Simulation summary

We ran r2SCAN on Ba3(AsO4)2 [R-3m, #166] and found that its r2SCAN phonon thermal conductivity in the a direction at 300 K from Boltzmann transport theory is 1.34 W/m-K, its κph(300 K) parallel to b from the Peierls–Boltzmann equation at the r²SCAN level is 1.34 W/m-K, its lattice thermal conductivity along the c axis at 300 K (BTE, r2SCAN) is 1.64 W/m-K, its Λ50 at 300 K (phonon BTE, r2SCAN) is 7.2 nm, its κL (avg., isotopically pure, 300 K, r2SCAN-BTE) is 1.44 W/m-K and its four-phonon scattering fraction for heat-carrying modes at 300 K from the Boltzmann transport equation with r2SCAN is 25.6 %.